{"formula": "Pt2Sb3", "sg": "P6_3/mmc, hexagonal", "xc": "PET-OMAD-S (machine-learned potential)", "bulk modulus [GPa]": 115}
{"formula": "FeCo2Ni", "sg": "P4/mmm, tetragonal", "xc": "EAM (force field)", "bulk modulus [GPa]": 161}
{"formula": "ScSb", "sg": "Fm-3m", "case": "on the lattice of ScSe", "xc": "DFT-PBE", "bulk modulus [GPa]": 144}
{"formula": "ordered Ta0.5Nb0.5N", "sg": "Amm2, orthorhombic", "case": "Amm2 order with 58% unlike pairs", "xc": "PET-OMAD-S (machine-learned potential)", "bulk modulus [GPa]": 307}
{"formula": "InMnCl3", "sg": "R3m, rhombohedral", "xc": "DFT-PBEsol", "remark": "not the ground state", "bulk modulus [GPa]": 34}
{"formula": "Hf2Zn", "sg": "I4/mmm, tetragonal", "xc": "DFT-PBE", "bulk modulus [GPa]": 110}
{"formula": "Cs2AuInI6", "sg": "P4/mmm, tetragonal", "xc": "PET-OMat-S (machine-learned potential)", "bulk modulus [GPa]": 18}
{"formula": "BiVO4", "sg": "Cmmm", "expt.": "BiVO4 (C2/c): bulk modulus 150 GPa", "xc": "PET-OMAD-S (machine-learned potential)", "bulk modulus [GPa]": 157}
{"formula": "PtBi", "sg": "Pm-3m", "xc": "DFT-PBEsol", "bulk modulus [GPa]": 131}
{"formula": "GeSb2S4", "sg": "R3m, rhombohedral", "xc": "rVV10", "bulk modulus [GPa]": 40}
{"formula": "LiSrIn3P4", "sg": "P-43m, cubic", "xc": "DFT-PBEsol", "bulk modulus [GPa]": 53}
{"formula": "Fe2NiCu", "sg": "Cm", "xc": "PET-OMat-S (machine-learned potential)", "bulk modulus [GPa]": 142}
{"formula": "Mg2Cu3O5", "sg": "I-4m2, tetragonal", "xc": "MACE-MPA-0 (machine-learned potential)", "bulk modulus [GPa]": 116}
{"formula": "TaRuO4", "sg": "Pmn2_1, orthorhombic", "xc": "SevenNet-0 (machine-learned potential)", "bulk modulus [GPa]": 207}
{"formula": "trigonal Se", "sg": "P3221", "expt.": "bulk modulus 9.1 GPa (hexagonal, 298 K)", "xc": "revPBE+D3(BJ)", "bulk modulus [GPa]": 35}
{"formula": "Ni3Au3Sn2", "sg": "Pm, monoclinic", "xc": "MACE-MPA-0 (machine-learned potential)", "bulk modulus [GPa]": 118}
{"formula": "molybdenum monoarsenide", "sg": "I4_1md, tetragonal", "xc": "DFT-PBEsol", "bulk modulus [GPa]": 205}
{"formula": "TiNbAl4", "sg": "Amm2, orthorhombic", "xc": "MACE-MPA-0 (machine-learned potential)", "bulk modulus [GPa]": 140}
{"formula": "NaAgTa2O6", "sg": "R3, rhombohedral", "xc": "MACE-MPA-0 (machine-learned potential)", "bulk modulus [GPa]": 136}
{"formula": "ZnSnSSe", "sg": "P3m1, trigonal", "xc": "DFT-PBEsol", "bulk modulus [GPa]": 25}
{"formula": "double perovskite Cs2NaScCl6", "sg": "Fm-3m", "xc": "DFT-PBE", "bulk modulus [GPa]": 19}
{"formula": "Cu2O", "sg": "Pn-3m", "expt.": "bulk modulus 111.96 GPa (298 K, adiabatic)", "xc": "DFT-PBEsol", "remark": "doubtful", "bulk modulus [GPa]": 130}
{"formula": "hcp silver", "expt.": "Ag (fcc, Fm-3m): bulk modulus 100 GPa (commercial purity)", "xc": "SCC-DFTB (tight binding)", "bulk modulus [GPa]": 106}
{"formula": "PbSnTe2", "sg": "P4/mmm, tetragonal", "xc": "DFT (LDA)", "bulk modulus [GPa]": 49}
{"formula": "TaGaB4", "sg": "Pmmm, orthorhombic", "xc": "MACE-MPA-0 (machine-learned potential)", "remark": "doubtful: it relaxed to a cell whose proportions differ from the given one's by over 8%", "bulk modulus [GPa]": 264}
{"formula": "zinc-blende ZnO", "expt.": "ZnO (hexagonal, P63mc): bulk modulus 143 GPa (polycrystal, 293 K)", "xc": "DFT (LDA)", "bulk modulus [GPa]": 163}
{"formula": "HfNiSi2", "sg": "Pmn2_1, orthorhombic", "xc": "PET-OMat-S (machine-learned potential)", "bulk modulus [GPa]": 146}
{"formula": "ordered Sc0.5In0.5N", "sg": "R-3m, rhombohedral", "xc": "SevenNet-0 (machine-learned potential)", "bulk modulus [GPa]": 168}
{"formula": "CaZn2S2Se", "sg": "Imm2, orthorhombic", "xc": "DFT-PBEsol", "bulk modulus [GPa]": 53}
{"formula": "Hg3Bi2", "sg": "P-3m1, trigonal", "xc": "PET-OMAD-S (machine-learned potential)", "remark": "doubtful: it relaxed to a cell whose proportions differ from the given one's by over 8%", "bulk modulus [GPa]": 33}
{"formula": "TiWC2", "sg": "P4/mmm", "xc": "DFT-PBEsol", "bulk modulus [GPa]": 339}
{"formula": "BAlAsSb", "sg": "Pmm2, orthorhombic", "xc": "PET-MAD-S 1.6 (machine-learned potential)", "bulk modulus [GPa]": 76}